Computed values

| formula | space group | system | functional | remark | result |
|---|---|---|---|---|---|
| ordered CuIn0.5Ga0.5O2 | P-3m1 | (10-10) face, d_slab = 10.9 Å | GGA-PBEsol | - | electron affinity χ 4.68 eV |
| chalcopyrite lithium indium telluride | - | (110) face, d_slab = 4.6 Å | GGA-PBE | - | average nearest-neighbor distance 2.830 Å; z_max − z_min of the slab's atomic positions 2.738 Å; shortest interatomic distance d_min 2.819 Å |
| In3Al2As2Sb3 | R3m | (11-20) surface, 8.9 Å film | revPBE+D3(BJ) | doubtful: it includes the strain energy of another functional's geometry | γ_surf 0.67 J m⁻² |
| Hg2La | P6/mmm | (11-20) face, d_slab = 5.0 Å | revPBE | - | calculated bandgap energy 0.00 eV |
| Y2TaNbO8 | P2 | - | GGA-PBEsol | - | density 6.652 g/cm3; average nearest-neighbor distance 1.973 Å; lattice parameter a 5.098 Å; unit-cell parameter b 5.406 Å; c-axis lattice parameter 5.283 Å; interaxial angle β in the conventional cell 96.48 degrees |
| NbS | P-6m2 | (11-20) surface, 9.8 Å film | optB88-vdW | - | E_vac − EF 4.42 eV |
| SnHfS4 | P-3m1 | Nb substitutional on Hf, 1 of 4 replaced | r2SCAN+rVV10 | doubtful | calculated largest spacing between adjacent energy levels near the Fermi level 0.715 eV |
| ordered Mg0.25Zn0.75O | Cm | (010) face, d_slab = 4.9 Å | PBE+D3 | doubtful: it includes the strain energy of another functional's geometry | γ_surf 1.39 J m⁻² |
| MoGeSi | Pmn2_1 | (100) face, d_slab = 6.8 Å | GGA-PBE | - | average nearest-neighbor distance 2.519 Å; z_max − z_min of the slab's atomic positions 5.355 Å; shortest interatomic distance d_min 2.461 Å |
| Ti2HfCN2 | P3m1 | - | vdW-DF2 | - | D(E) averaged from about 0.4 eV below to about 0.4 eV above EF 0.359 states/eV per atom |
| GaRhTh | P-62m | (10-10) face, d_slab = 6.1 Å | GGA-PBEsol | - | calculated bandgap energy 0.00 eV |
| B3 aluminum phosphide | - | - | r2SCAN+D3(BJ) | - | volume per atom 20.2 Å^3/atom |
| CoAlO3 | R-3 | (0001) surface, 12.9 Å film | GGA-PBEsol | - | average nearest-neighbor distance 1.830 Å; z_max − z_min of the slab's atomic positions 10.81 Å; shortest interatomic distance d_min 1.744 Å |
| GaAlN2 | Pmn21 | As substituting for N (next to 1 Al and 3 Ga), 1 in 16 | GGA-PBEsol | - | substitution energy 3.83 eV |
| MoTiN2 | P-3m1 | (10-10) face, d_slab = 9.9 Å | vdW-DF-cx | - | E_vac − EF 4.09 eV |
| palladium(II) fluoride | Pa-3 | (001) face, d_slab = 5.3 Å | GGA-PBEsol | doubtful: the cells may differ in a second way, such as a distortion that only some of them made, so their differences needn't come from the stated change | γ_surf -0.06 J m⁻² |